Computed values

amorphous In-Ga-O with In:Ga = 1:2, Ga atom (bonded to 4 O; 3.41 Å from the defect) at an O vacancy (charge 0; the missing O was bonded to 2 In and 1 Ga; nearest metals Ga at 1.6 Å, In at 1.9 Å, In at 2.4 Å, Ga at 3.0 Å and Ga at 3.4 Å) by LAK on r²SCAN geometries (remark: such values missed their lab check; a learned potential made the glass) => ⁷¹Ga quadrupolar coupling constant C_Q 16.5 MHz
tetragonal moly disilicide [I4/mmm], unsupported (110) film with a thickness of 1.13 nm, made, 5 atomic layers, with 5.6 N atoms/nm² adsorbed in an ordered layer on the top face by RPBE on rescaled r²SCAN geometries (remark: this method missed its lab check on elements' work functions) => (Φ$_{top}$ + Φ$_{bottom}$)/2 4.44 eV
amorphous WO$_{3}$ with 4.1 × 10¹⁴ OH/cm² (model of W native oxide), bis(cyclopentadienyl)dihydridomolybdenum adsorbed, 1.46 nm² cell, gas at 10 Pa by transition-state theory on optB88-vdW//r²SCAN+rVV10 (remark: not checked against measurements; one patch of a glass that a learned potential made) => log₁₀ of the equilibrium fractional surface coverage of the undissociated molecule at 250 °C, reactions excluded -0.6
reaction [TiCl$_{3}$(OH)(H$_{2}$O)$_{2}$] (distorted octahedral, S = 0) → [TiCl$_{3}$(OH)(H$_{2}$O)] (trigonal bipyramidal, S = 0) in water, balanced by liquid water by PBE0-D3(BJ)/SMD//B3LYP-D4 with no outer waters (remark: not checked against measurements) => standard Gibbs energy difference (products − reactants) at 25 °C 17.4 kJ/mol
polar orthorhombic (Pca21) ZrO$_{2}$ with Ti on 6.25% of the cation sites, (001) film at -1% biaxial strain, one quasi-random Zr30Ti2O64 cell, single domain, axis 1 the long one and 3 along the polarization as counted from fluorite by r²SCAN+rVV10 (remark: not checked against measurements) => elastic tensor component C$_{44}$ 87 GPa, elastic tensor component C$_{55}$ 90 GPa, elastic tensor component C$_{66}$ 133 GPa
tetragonal KRh$_{2}$P$_{2}$ [I4/mmm], r2SCAN structure by HSE06 + Boltzmann transport with a constant mean free path (remark: the same calculation in r2SCAN missed its lab check; so anisotropic that a polycrystal's value can lie far from the mean) => Hall carrier density at 295 K from the absolute value of the average Hall coefficient 1.03 ×10²² cm⁻³, μ$_{H}$/λ at 295 K (mean free path λ in nm) 2.41 cm² V⁻¹ s⁻¹
a-In–Ga–Zn–O with cation ratio In:Ga:Zn = 1:2:1, O atom (bonded to 1 In, 1 Ga and 1 Zn at 1.79 to 2.15 Å), defect-free, quenched sample 2 by DFT-r2SCAN (remark: such values missed their lab check; a learned potential made the glass) => NQCC C_Q for ¹⁷O 5.59 MHz, electric-field-gradient (EFG) asymmetry η 0.42
a-InGaZnO$_{4}$ cooled at a rate of 270 × 10¹² K/s, O atom (bonded to 2 In and 1 Ga; to 3 In and 1 Ga without the defect; 2.78 Å from the defect) at interstitial H (charge +1; as a hydroxyl; nearest metals Ga at 2.4 Å, Ga at 2.6 Å, In at 2.7 Å, In at 2.8 Å and Ga at 2.9 Å) by DFT-r2SCAN (remark: not checked against measurements; a learned potential made the glass; without the cell's charged background, about 0.2 eV higher per unit of positive charge; with the core hole its sign may differ) => O 1s binding energy shift in the initial-state approximation, relative to the O mean in the pristine film 0.11 eV, O 1s binding energy shift in the initial-state approximation, relative to the same atom without the defect 0.13 eV
Al(CH$_{3}$CH(CH$_{2}$)CH$_{3}$)F$_{2}$/NiAl(110) (Al/Ni-terminated) by optB88-vdW//rev-vdW-DF2 (remark: the same calculation in rev-vdW-DF2 missed its lab check) => adsorption energy E$_{ads}$ (negative = bound) -2.01 eV, energy of formation from Al(s), CH$_{4}$(g), HF(g) and H$_{2}$(g) -2.43 eV
a-Al$_{2}$O$_{3}$ functionalized with OH at 7.2 groups/nm², C atom (bonded to 2 H, C and Al; C-C 1.54 Å, C-Al 2.02 Å) of intact adsorbed AlEt3, coverage 0.90 per nm² by PBEsol ΔSCF on r²SCAN+rVV10 geometries (remark: its lab check passed, but had no case like this; one small patch, and a learned potential made the glass; the surface is metastable, as it has a lower form) => C 1s XPS peak position on a binding-energy scale zeroed at the adsorbate-free surface's vacuum level and calibrated with one measured line 288.20 eV
the reaction SiHCH2CHCH2* → SiCH2CHCH2* + H* on Co/Si-terminated CoSi2(110) by harmonic transition-state theory on r²SCAN+rVV10//rev-vdW-DF2 (remark: the same calculation in rev-vdW-DF2 missed its lab check on barriers; the saddle has no imaginary mode on a rigid slab) => log10 of the backward rate constant in site⁻¹ s⁻¹ at 300 °C and unit coverages 8.1
interstitial N$_{2}$ molecule in a-InGaZnO of composition In:Ga:Zn = 2:1:1, at a site beside a void where it rests at charge 0 as an N2 molecule, with N bonded to Zn at 2.40 Å, and N bonded to no metal, Fermi level at the conduction band minimum, against N2 gas by DFT-r2SCAN (remark: a learned potential made the glass; not checked against measurements; without dispersion; one site in one model) => E^f (q = 0) 1.24 eV
P at the coincidence interface of Ru(0001) with Ta-terminated WC-type TaN(0001), one solute atom per 1.01 nm², matched at 16:13 surface cells, rotated by 13.9°, TaN strained by 2.2% and 2.2% by DFT-r2SCAN (remark: not checked against measurements; an idealized interface, with no sites tried inside the TaN; the host has moments that may be an artifact; the conductor would break within itself first) => fracture-surface segregation energy of a solute from a substitutional site in bulk Ru to the TaN fracture surface, negative if bound -3.18 eV
Σ7 (321)[-111] symmetric tilt grain boundary in fcc Cu by r²SCAN + Landauer transport (remark: this method missed its lab check) => area-normalized resistance 0.158 fΩ m², mean electron reflectance 15.3 %, Landauer G/A 0.9693 ×10¹⁵ S/m²
Hf(NH$_{2}$)Cl$_{4}$/HfN(100) with mixed Hf/N termination by rev-vdW-DF2 (remark: the program warned about an electronic state) => q$_{ads}$ (Bader) -1.12 e, adsorption-induced work function change at a coverage of one adsorbate per 1.03 nm² 1.62 eV, largest harmonic frequency of the adsorbed species 3418 cm^-1
pristine W(110), C atom (in CO; bonded to O, and to 3 W of the surface) of the adsorbed product of the step Ru(dmbd)(CO)3 → Ru(dmbd)(CO)2* + CO* (dmbd = 2,3-dimethylbutadiene), coverage 0.88 per nm² by PBEsol ΔSCF on r²SCAN+rVV10 geometries (remark: not checked against measurements; the product may have lower forms) => C 1s core-level shift (CLS), vacuum-referenced by adding the adsorbate-free surface's work function, from the C with bonded neighbors O and Ru in gaseous Ru(dmbd)(CO)$_{3}$ -3.11 eV
zinc-blende Si$_{0.5}$Ge$_{0.5}$ [F$\bar{4}$3m], nearest-neighbor B$_{\mathrm{Ge}}$–Vac$_{\mathrm{Si}}$ pair, an ordered alloy, net spin 2 μB at charge -1 and 1 μB at charge -2 by HISS + one-dimensional multiphonon theory with HSE06 coupling (remark: the spin is unsure; the pair isn't bound at some charges; from an extrapolated curve; such values missed their lab check badly, and real capture can be far faster) => direct nonradiative multiphonon electron capture cross section at T = 300 K, initial charge state -1 1.4e-16 cm²
B-doped wurtzite GaN with B on 8.33% of cation sites, (0001) film at +3% biaxial strain, one quasi-random Ga44B4N48 cell, single domain by r²SCAN+rVV10 (remark: this method missed its lab check) => effective d$_{33}$ of a film clamped by its substrate, along the film normal 3.01 pm/V
clean (001) surface of germanium with 2×1 periodicity, reaction GeH4(g) → GeH3* + H* (dissociative adsorption; GeH3 goes to the P atom and H to the Ge atom) at the two atoms of one dimer (bare Ge and bare P), 2.56 nm² cell by HSE06-D3(BJ)//r²SCAN+rVV10 (remark: r2SCAN+rVV10 missed its lab check on barriers) => energy barrier measured from the adsorbed state 0.50 eV, reverse reaction barrier 1.59 eV
wurtzite AlN co-doped with Zn (8.33% of cation sites) and Si (8.33% of cation sites), stress-free, one quasi-random Al40Zn4Si4N48 cell, lowest unconstrained path found for polarization reversal in 48 formula units by r²SCAN+rVV10 (remark: not checked against measurements) => energy barrier to polarisation reversal, ΔE$_{b}$ 90.2 meV per formula unit
gaseous HfCpCl2, name: dichloro(cyclopentadienyl)hafnium by ωB97M-V//ωB97X-D3(BJ) (remark: not checked against measurements; a ground state's spin is unsure) => adiabatic electron affinity EA_ad 0.72 eV, vertical electron detachment energy of the anion 0.86 eV
a-Si$_{2}$N$_{2}$O (NH$_{2}$: 1.7 nm⁻², OH: 3.4 nm⁻², NH: 3.4 nm⁻²), reaction N-H* + Ru(EtCp)2 → N-Ru(EtCp)* + EtCpH (Ru(EtCp)2 = bis(ethylcyclopentadienyl)ruthenium), 1.18 nm² cell by ωB97M-V//r²SCAN+rVV10 (remark: r2SCAN+rVV10 missed its lab check on barriers; its edge-sharing tetrahedra may be unusually reactive; one patch of a glass that a learned potential made; the slab has a lower form) => reaction barrier from the adsorbed state 2.65 eV, TS energy relative to separated reactants 1.60 eV
reaction 1/2 [RuF5]2(g) + 5/2 N2H4(g) → Ru(s) + 5/2 NHNH(g) + 5 HF(g) by RPBE//rev-vdW-DF2 (remark: this method missed its lab check, putting depositions too far uphill) => electronic energy of reaction -0.44 eV, reaction free energy at 200 °C with each gas at 1 bar -3.92 eV, reaction free energy at 300 °C with each gas at 1 bar -4.55 eV, reaction free energy at 400 °C with each gas at 1 bar -5.19 eV
lone W adatom at a step of Ag(100) whose edge runs along a close-packed row by RPBE (remark: the same calculation in r2SCAN+rVV10 missed its lab check on metal adatoms; the adatom is metastable, as it's lower once it enters or rearranges the surface) => adsorption energy at the step foot, relative to the free atom (negative = bound) -2.564 eV